Computed values

compound; space group; system; functional; nuclear quadrupole coupling constant (NQCC) of gallium-69 [MHz]; site spin magnetisation (Voronoi-cell integration) [electrons]
beta-Ga2O3; C2/m; Bi on Ga's site, charge +1, spin 1/2, on the Ga site with 6 O at a mean 2.00 Å, about Cs symmetry, nucleus: Ga with 4 O at 1.81 to 1.85 Å, 3.44 Å from the atom with the most spin, mean of 2 alike; r2SCAN on HSE06 geometries; -25.2; 0.004